Crystal & Space group & Case & Method & Remark & Result \\
\hline
zinc blende GeSi & - & Rh at the Si position (Rh_Si), ordered model, neutral, 1 unpaired electron, 1e20 defects/cm³ & PBEsol (partly with r2SCAN force constants) + T-matrix and Boltzmann transport & the same calculation in r2SCAN missed its lab check; leaves out scattering by the defect's spin or reorientation; rough, as its electronic state depends on the k-points; the real, disordered material conducts heat much less well & mean defect-induced phonon scattering rate at 0.5 THz 0.34 ns⁻¹; mean defect-induced phonon scattering rate at 1 THz 14 ns⁻¹; mean defect-induced phonon scattering rate at 1.5 THz 310 ns⁻¹; mean defect-induced phonon scattering rate at 2 THz 140 ns⁻¹; mean defect-induced phonon scattering rate at 3 THz 82 ns⁻¹; mean defect-induced phonon scattering rate at 4 THz 87 ns⁻¹ \\
monoclinic Ga2O3 & - & vanadium at the Ga position, octahedral Ga site, charge +2, no free-carrier scattering, 1e20 defects/cm³ & r2SCAN + T-matrix and Boltzmann transport & this method missed its lab check on dopants that give free carriers; the defect's scattering is probably a little low; the change in the bonds probably reaches beyond the atoms calculated; the longest shear waves are probably too slow & mean defect-induced phonon scattering rate at 1 THz 0.85 ns⁻¹ \\
beta-SiC & - & I at the C position (I_C), charge +1, no free-carrier scattering, 1e20 defects/cm³ & PBEsol (partly with r2SCAN force constants) + T-matrix and Boltzmann transport & the same calculation in r2SCAN missed its lab check on dopants that give free carriers; the defect's scattering is probably a little low; from a small supercell, whose images affect the defect strongly & mean defect-induced phonon scattering rate at 2 THz 3.5 ns⁻¹; mean defect-induced phonon scattering rate at 3 THz 390 ns⁻¹; mean defect-induced phonon scattering rate at 4 THz 130 ns⁻¹; mean defect-induced phonon scattering rate at 6 THz 61 ns⁻¹; mean defect-induced phonon scattering rate at 8 THz 110 ns⁻¹; mean defect-induced phonon scattering rate at 12 THz 110 ns⁻¹ \\
ZnInGaO4 & No. 160 & P at the O position (P_O), ordered model, (3 Ga + 1 Zn)-coordinated O site, charge -1, no free-carrier scattering, 1e20 defects/cm³ & PBEsol (partly with r2SCAN force constants) + T-matrix and Boltzmann transport & the same calculation in r2SCAN missed its lab check on dopants that give free carriers; the defect's scattering is probably a little low; the real, disordered material conducts heat much less well & mean defect-induced phonon scattering rate at 0.5 THz 0.15 ns⁻¹; mean defect-induced phonon scattering rate at 1 THz 3.5 ns⁻¹ \\
diamond cubic Si & - & substitutional Se impurity (Se_Si), neutral, 1e20 defects/cm³ & PBEsol (partly with r2SCAN force constants) + T-matrix and Boltzmann transport & the same calculation in r2SCAN missed its lab check; rough, as its electronic state depends on the k-points; the force constants are rough; sensitive to a small gap between the defect's levels & mean defect-induced phonon scattering rate at 1 THz 0.54 ns⁻¹; mean defect-induced phonon scattering rate at 1.5 THz 3.5 ns⁻¹; mean defect-induced phonon scattering rate at 2 THz 19 ns⁻¹; mean defect-induced phonon scattering rate at 3 THz 200 ns⁻¹; mean defect-induced phonon scattering rate at 4 THz 110 ns⁻¹; mean defect-induced phonon scattering rate at 6 THz 140 ns⁻¹ \\
wurtzite GaN & - & W at the Ga position (W_Ga), charge +1, 2 unpaired electrons, no free-carrier scattering, 1e20 defects/cm³ & HSE06 (partly with r2SCAN force constants) + T-matrix and Boltzmann transport & the same calculation in r2SCAN missed its lab check on dopants that give free carriers; the defect's scattering is probably a little low; leaves out scattering by the defect's spin or reorientation; from a small supercell, whose images affect the defect strongly & mean defect-induced phonon scattering rate at 1 THz 0.26 ns⁻¹; mean defect-induced phonon scattering rate at 1.5 THz 2.2 ns⁻¹; mean defect-induced phonon scattering rate at 2 THz 23 ns⁻¹; mean defect-induced phonon scattering rate at 3 THz 170 ns⁻¹; mean defect-induced phonon scattering rate at 4 THz 58 ns⁻¹; mean defect-induced phonon scattering rate at 6 THz 43 ns⁻¹ \\
cubic BAs & F-43m & Ti on B's site, charge -1, 2 unpaired electrons, Ti relaxed off the site, like an interstitial beside a vacancy, no free-carrier scattering, 1e20 defects/cm³ & PBEsol (partly with r2SCAN force constants) + T-matrix and Boltzmann transport & the same calculation in r2SCAN missed its lab check on dopants that give free carriers; leaves out scattering by the defect's spin or reorientation; from a small supercell, whose images affect the defect strongly; sensitive to a small gap between the defect's levels & mean defect-induced phonon scattering rate at 1.5 THz 1.2 ns⁻¹; mean defect-induced phonon scattering rate at 2 THz 5.8 ns⁻¹; mean defect-induced phonon scattering rate at 3 THz 190 ns⁻¹; mean defect-induced phonon scattering rate at 4 THz 120 ns⁻¹; mean defect-induced phonon scattering rate at 6 THz 160 ns⁻¹; mean defect-induced phonon scattering rate at 8 THz 100 ns⁻¹ \\
β-Si3N4 & - & interstitial C (C_i), charge -2, no free-carrier scattering, 1e20 defects/cm³ & PBEsol (partly with r2SCAN force constants) + T-matrix and Boltzmann transport & the same calculation in r2SCAN missed its lab check on dopants that give free carriers; the defect's scattering is probably a little low; this method makes the pure crystal's conductivity far too high & mean defect-induced phonon scattering rate at 2 THz 2.3 ns⁻¹; mean defect-induced phonon scattering rate at 3 THz 22 ns⁻¹; mean defect-induced phonon scattering rate at 4 THz 42 ns⁻¹; mean defect-induced phonon scattering rate at 6 THz 120 ns⁻¹; mean defect-induced phonon scattering rate at 8 THz 140 ns⁻¹; mean defect-induced phonon scattering rate at 12 THz 140 ns⁻¹ \\
diamond-cubic Ge & Fd-3m & Mn on Ge's site, neutral, 3 unpaired electrons, 1e20 defects/cm³ & r2SCAN + T-matrix and Boltzmann transport & this method missed its lab check; leaves out scattering by the defect's spin or reorientation & mean defect-induced phonon scattering rate at 0.5 THz 0.22 ns⁻¹; mean defect-induced phonon scattering rate at 1 THz 5.4 ns⁻¹; mean defect-induced phonon scattering rate at 1.5 THz 92 ns⁻¹; mean defect-induced phonon scattering rate at 2 THz 95 ns⁻¹; mean defect-induced phonon scattering rate at 3 THz 69 ns⁻¹; mean defect-induced phonon scattering rate at 4 THz 15 ns⁻¹ \\
zinc blende BP & F-43m, No. 216 & substitutional Cu impurity at the B site, N$_{defect}$ = 1e20 cm^-3, charge state -2, free-carrier scattering omitted & HSE06 (partly with r2SCAN force constants) + T-matrix and Boltzmann transport & the same calculation in r2SCAN missed its lab check on dopants that give free carriers; from a small supercell, whose images affect the defect strongly & mean defect-induced phonon scattering rate at 1.5 THz 0.17 ns⁻¹; mean defect-induced phonon scattering rate at 2 THz 0.64 ns⁻¹; mean defect-induced phonon scattering rate at 3 THz 6.4 ns⁻¹; mean defect-induced phonon scattering rate at 4 THz 140 ns⁻¹; mean defect-induced phonon scattering rate at 6 THz 84 ns⁻¹; mean defect-induced phonon scattering rate at 8 THz 110 ns⁻¹ \\
zinc blende BN & - & interstitial Fe (Fe_i), charge -1, 1 unpaired electron, no free-carrier scattering, 1e20 defects/cm³ & HSE06 (partly with r2SCAN force constants) + T-matrix and Boltzmann transport & the same calculation in r2SCAN missed its lab check on dopants that give free carriers; the defect's scattering is probably a little low; leaves out scattering by the defect's spin or reorientation; from a small supercell, whose images affect the defect strongly & mean defect-induced phonon scattering rate at 3 THz 3.0 ns⁻¹; mean defect-induced phonon scattering rate at 4 THz 340 ns⁻¹; mean defect-induced phonon scattering rate at 6 THz 40 ns⁻¹; mean defect-induced phonon scattering rate at 8 THz 280 ns⁻¹; mean defect-induced phonon scattering rate at 12 THz 250 ns⁻¹; mean defect-induced phonon scattering rate at 16 THz 220 ns⁻¹ \\
zinc blende InAs & No. 216 & interstitial Al (Al_i), charge +3, no free-carrier scattering, 1e20 defects/cm³ & PBEsol (partly with r2SCAN force constants) + T-matrix and Boltzmann transport & the same calculation in r2SCAN missed its lab check on dopants that give free carriers; the defect's scattering is probably a little low; the host's gap nearly or wholly closes in this functional & mean defect-induced phonon scattering rate at 0.5 THz 0.064 ns⁻¹; mean defect-induced phonon scattering rate at 1 THz 11 ns⁻¹; mean defect-induced phonon scattering rate at 1.5 THz 79 ns⁻¹; mean defect-induced phonon scattering rate at 2 THz 63 ns⁻¹ \\
sapphire (aluminum(III) oxide) & - & substitutional Bi impurity at the Al site, N$_{defect}$ = 1e20 cm^-3, charge state +2, free-carrier scattering omitted & HSE06 (partly with r2SCAN force constants) + T-matrix and Boltzmann transport & the same calculation in r2SCAN missed its lab check on dopants that give free carriers; the defect's scattering is probably a little low & mean defect-induced phonon scattering rate at 2 THz 6.9 ns⁻¹; mean defect-induced phonon scattering rate at 3 THz 140 ns⁻¹; mean defect-induced phonon scattering rate at 4 THz 500 ns⁻¹; mean defect-induced phonon scattering rate at 6 THz 120 ns⁻¹; mean defect-induced phonon scattering rate at 8 THz 140 ns⁻¹; mean defect-induced phonon scattering rate at 12 THz 180 ns⁻¹ \\
MgO & Fm-3m & interstitial Cu, charge +2, 1 unpaired electron, no free-carrier scattering, 1e20 defects/cm³ & r2SCAN + T-matrix and Boltzmann transport & this method missed its lab check on dopants that give free carriers; the defect's scattering is probably a little low; leaves out scattering by the defect's spin or reorientation & mean defect-induced phonon scattering rate at 2 THz 320 ns⁻¹; mean defect-induced phonon scattering rate at 3 THz 290 ns⁻¹; mean defect-induced phonon scattering rate at 4 THz 330 ns⁻¹; mean defect-induced phonon scattering rate at 6 THz 240 ns⁻¹; mean defect-induced phonon scattering rate at 8 THz 220 ns⁻¹; mean defect-induced phonon scattering rate at 12 THz 280 ns⁻¹ \\
monoclinic HfO2 & No. 14 & Er at the Hf position (Er_Hf), charge -1, no free-carrier scattering, 1e20 defects/cm³ & PBEsol (partly with r2SCAN force constants) + T-matrix and Boltzmann transport & the same calculation in r2SCAN missed its lab check on dopants that give free carriers; the defect's scattering is probably a little low; the host's anharmonic force constants fit less well than usual & mean defect-induced phonon scattering rate at 1.5 THz 0.49 ns⁻¹; mean defect-induced phonon scattering rate at 2 THz 1.5 ns⁻¹; mean defect-induced phonon scattering rate at 3 THz 6.3 ns⁻¹; mean defect-induced phonon scattering rate at 4 THz 15 ns⁻¹; mean defect-induced phonon scattering rate at 6 THz 22 ns⁻¹; mean defect-induced phonon scattering rate at 8 THz 40 ns⁻¹ \\
wurtzite AlN & P63mc & Ti on Al's site, charge -1, 2 unpaired electrons, no free-carrier scattering, 1e20 defects/cm³ & r2SCAN + T-matrix and Boltzmann transport & this method missed its lab check on dopants that give free carriers; the defect's scattering is probably a little low; leaves out scattering by the defect's spin or reorientation & mean defect-induced phonon scattering rate at 2 THz 0.83 ns⁻¹; mean defect-induced phonon scattering rate at 3 THz 15 ns⁻¹; mean defect-induced phonon scattering rate at 4 THz 130 ns⁻¹; mean defect-induced phonon scattering rate at 6 THz 170 ns⁻¹; mean defect-induced phonon scattering rate at 8 THz 100 ns⁻¹; mean defect-induced phonon scattering rate at 12 THz 94 ns⁻¹ \\
hexagonal InN & - & interstitial Fe (Fe_i), charge +2, 4 unpaired electrons, no free-carrier scattering, 1e20 defects/cm³ & PBEsol (partly with r2SCAN force constants) + T-matrix and Boltzmann transport & the same calculation in r2SCAN missed its lab check on dopants that give free carriers; the defect's scattering is probably a little low; leaves out scattering by the defect's spin or reorientation; the host's gap nearly or wholly closes in this functional & mean defect-induced phonon scattering rate at 0.5 THz 0.018 ns⁻¹; mean defect-induced phonon scattering rate at 1 THz 0.35 ns⁻¹; mean defect-induced phonon scattering rate at 1.5 THz 2.6 ns⁻¹; mean defect-induced phonon scattering rate at 2 THz 18 ns⁻¹; mean defect-induced phonon scattering rate at 3 THz 85 ns⁻¹; mean defect-induced phonon scattering rate at 4 THz 84 ns⁻¹ \\
zinc blende ZnTe & - & F at the Te position (F_Te), charge +1, F relaxed off the site, no free-carrier scattering, 1e20 defects/cm³ & PBEsol (partly with r2SCAN force constants) + T-matrix and Boltzmann transport & the same calculation in r2SCAN missed its lab check on dopants that give free carriers; the defect's scattering is probably a little low & mean defect-induced phonon scattering rate at 0.5 THz 0.93 ns⁻¹; mean defect-induced phonon scattering rate at 1 THz 33 ns⁻¹; mean defect-induced phonon scattering rate at 1.5 THz 65 ns⁻¹; mean defect-induced phonon scattering rate at 2 THz 79 ns⁻¹ \\
C & Fd-3m & Mo on C's site, charge +2, Mo relaxed off the site, no free-carrier scattering, 1e20 defects/cm³ & r2SCAN + T-matrix and Boltzmann transport & this method missed its lab check on dopants that give free carriers & mean defect-induced phonon scattering rate at 4 THz 4.3 ns⁻¹; mean defect-induced phonon scattering rate at 6 THz 77 ns⁻¹; mean defect-induced phonon scattering rate at 8 THz 850 ns⁻¹; mean defect-induced phonon scattering rate at 12 THz 120 ns⁻¹; mean defect-induced phonon scattering rate at 16 THz 190 ns⁻¹; mean defect-induced phonon scattering rate at 24 THz 180 ns⁻¹ \\